[DFT-r2SCAN] Al₄Zn₃AuLa₂ [P4̄m2]: Im ε_inter at ħω = 3 eV = 15, Im ε_inter at ħω = 5 eV = 8.0
[DFT-r2SCAN] Cd₂BaF₇ [I4/mmm]: Im ε_inter at ħω = 3 eV = 0.04, Im ε_inter at ħω = 5 eV = 0.06
[DFT-r2SCAN] Al₂InMgBa [Imm2]: Im ε_inter at ħω = 3 eV = 16, Im ε_inter at ħω = 5 eV = 3.9
[r2SCAN+rVV10] RhPtSe₄ [P2/m]: Im ε_inter at ħω = 3 eV = 15, Im ε_inter at ħω = 5 eV = 6.0
[r2SCAN+rVV10] Ba₄TeSeI₂ [P2/m]: Im ε_inter at ħω = 0.5 eV = 9.9, Im ε_inter at ħω = 0.75 eV = 4.2, Im ε_inter at ħω = 1 eV = 1.7, Im ε_inter at ħω = 1.25 eV = 0.94, Im ε_inter at ħω = 1.5 eV = 0.70, Im ε_inter at ħω = 2 eV = 0.55
[DFT-r2SCAN] Ga₂Zn₃Ag₃ [C2/m]: Im ε_inter at ħω = 3 eV = 10, Im ε_inter at ħω = 5 eV = 2.5
[DFT-r2SCAN] MgPdGa5 [P4/mmm]: Im ε_inter at ħω = 0.5 eV = 86, Im ε_inter at ħω = 0.75 eV = 80, Im ε_inter at ħω = 1 eV = 60, Im ε_inter at ħω = 1.25 eV = 53, Im ε_inter at ħω = 1.5 eV = 45, Im ε_inter at ħω = 2 eV = 23
[DFT-r2SCAN] Zn₃Pt₂Ni₂ [C2/m]: Im ε_inter at ħω = 0.5 eV = 65, Im ε_inter at ħω = 0.75 eV = 49, Im ε_inter at ħω = 1 eV = 36, Im ε_inter at ħω = 1.25 eV = 27, Im ε_inter at ħω = 1.5 eV = 23, Im ε_inter at ħω = 2 eV = 18
[DFT-r2SCAN] Pd₄Ca₂As₃P [P4̄m2]: Im ε_inter at ħω = 3 eV = 6.2, Im ε_inter at ħω = 5 eV = 6.0
[DFT-r2SCAN] PtRu₂Y₃ [P4/mmm]: Im ε_inter at ħω = 0.5 eV = 65, Im ε_inter at ħω = 0.75 eV = 37, Im ε_inter at ħω = 1 eV = 34, Im ε_inter at ħω = 1.25 eV = 29, Im ε_inter at ħω = 1.5 eV = 21, Im ε_inter at ħω = 2 eV = 13
[DFT-r2SCAN] Rh₂LaSbP [P4/nmm]: Im ε_inter at ħω = 3 eV = 12, Im ε_inter at ħω = 5 eV = 7.7
[DFT-r2SCAN] epsilon-SnCu₃ [Pmmn]: Im ε_inter at ħω = 0.5 eV = 46, Im ε_inter at ħω = 0.75 eV = 29, Im ε_inter at ħω = 1 eV = 10, Im ε_inter at ħω = 1.25 eV = 6.2, Im ε_inter at ħω = 1.5 eV = 6.4, Im ε_inter at ħω = 2 eV = 17
[DFT-r2SCAN] Be₂ReTa₂ [P4/mbm]: Im ε_inter at ħω = 3 eV = 21, Im ε_inter at ħω = 5 eV = 11
[DFT-r2SCAN] Ga₂Cu₄Li₃ [P3̄m1]: Im ε_inter at ħω = 3 eV = 3.8, Im ε_inter at ħω = 5 eV = 6.2
[DFT-r2SCAN] AlCuPdLa [R3m]: Im ε_inter at ħω = 0.5 eV = 67, Im ε_inter at ħω = 0.75 eV = 32, Im ε_inter at ħω = 1 eV = 19, Im ε_inter at ħω = 1.25 eV = 24, Im ε_inter at ħω = 1.5 eV = 20, Im ε_inter at ħω = 2 eV = 9.6
[DFT-r2SCAN] CuCaSrGe₂Si [Fmmm]: Im ε_inter at ħω = 3 eV = 12, Im ε_inter at ħω = 5 eV = 7.2
[DFT-r2SCAN] Rh₅Ni₂Fe [I4/mmm]: Im ε_inter at ħω = 0.5 eV = 192, Im ε_inter at ħω = 0.75 eV = 109, Im ε_inter at ħω = 1 eV = 73, Im ε_inter at ħω = 1.25 eV = 53, Im ε_inter at ħω = 1.5 eV = 45, Im ε_inter at ħω = 2 eV = 32
[DFT-r2SCAN] InMg [R3̄m]: Im ε_inter at ħω = 0.5 eV = 50, Im ε_inter at ħω = 0.75 eV = 54, Im ε_inter at ħω = 1 eV = 21, Im ε_inter at ħω = 1.25 eV = 34, Im ε_inter at ħω = 1.5 eV = 28, Im ε_inter at ħω = 2 eV = 22
[DFT-r2SCAN] Pt₂Zr₂Hf₃ [C2/m]: Im ε_inter at ħω = 3 eV = 14, Im ε_inter at ħω = 5 eV = 11
[r2SCAN+rVV10] PdAu2Sb6 [P-31m]: Im ε_inter at ħω = 3 eV = 11, Im ε_inter at ħω = 5 eV = 5.2
[DFT-r2SCAN] ZnPtLa₂ [P2₁/m]: Im ε_inter at ħω = 3 eV = 7.0, Im ε_inter at ħω = 5 eV = 6.4
[DFT-r2SCAN] Sc₃CSb [Cmmm]: Im ε_inter at ħω = 3 eV = 13, Im ε_inter at ħω = 5 eV = 9.9
[DFT-r2SCAN] Pd₃BaAsP [Cmcm]: Im ε_inter at ħω = 0.5 eV = 26, Im ε_inter at ħω = 0.75 eV = 26, Im ε_inter at ħω = 1 eV = 17, Im ε_inter at ħω = 1.25 eV = 14, Im ε_inter at ħω = 1.5 eV = 12, Im ε_inter at ħω = 2 eV = 13
[DFT-r2SCAN] Rh₄MnSc₃ [P4/mmm]: Im ε_inter at ħω = 0.5 eV = 75, Im ε_inter at ħω = 0.75 eV = 67, Im ε_inter at ħω = 1 eV = 45, Im ε_inter at ħω = 1.25 eV = 33, Im ε_inter at ħω = 1.5 eV = 21, Im ε_inter at ħω = 2 eV = 12
[DFT-r2SCAN] Cu₂BaSe₃ [P2₁/m]: Im ε_inter at ħω = 3 eV = 3.0, Im ε_inter at ħω = 5 eV = 6.8
[r2SCAN+rVV10] La3Sb2Te [Immm]: Im ε_inter at ħω = 0.5 eV = 0.49, Im ε_inter at ħω = 0.75 eV = 0.15, Im ε_inter at ħω = 1 eV = 0.10, Im ε_inter at ħω = 1.25 eV = 0.11, Im ε_inter at ħω = 1.5 eV = 2.3, Im ε_inter at ħω = 2 eV = 7.4
[DFT-r2SCAN] NiMg₂La [Cmcm]: Im ε_inter at ħω = 3 eV = 9.8, Im ε_inter at ħω = 5 eV = 4.1
[DFT-r2SCAN] Al₂Fe [Fd3̄m]: Im ε_inter at ħω = 0.5 eV = 35, Im ε_inter at ħω = 0.75 eV = 35, Im ε_inter at ħω = 1 eV = 35, Im ε_inter at ħω = 1.25 eV = 41, Im ε_inter at ħω = 1.5 eV = 30, Im ε_inter at ħω = 2 eV = 25
[DFT-r2SCAN] Ta4Ir2N [Fd-3m]: Im ε_inter at ħω = 3 eV = 13, Im ε_inter at ħω = 5 eV = 14
[DFT-r2SCAN] Ag₃Pt₅ [C2/m]: Im ε_inter at ħω = 0.5 eV = 132, Im ε_inter at ħω = 0.75 eV = 75, Im ε_inter at ħω = 1 eV = 50, Im ε_inter at ħω = 1.25 eV = 36, Im ε_inter at ħω = 1.5 eV = 26, Im ε_inter at ħω = 2 eV = 17
[DFT-r2SCAN] RhFeSc₂ [P4/mmm]: Im ε_inter at ħω = 0.5 eV = 53, Im ε_inter at ħω = 0.75 eV = 43, Im ε_inter at ħω = 1 eV = 36, Im ε_inter at ħω = 1.25 eV = 24, Im ε_inter at ħω = 1.5 eV = 17, Im ε_inter at ħω = 2 eV = 14
[DFT-r2SCAN] PdSrSbO₆ [P312]: Im ε_inter at ħω = 3 eV = 2.8, Im ε_inter at ħω = 5 eV = 7.9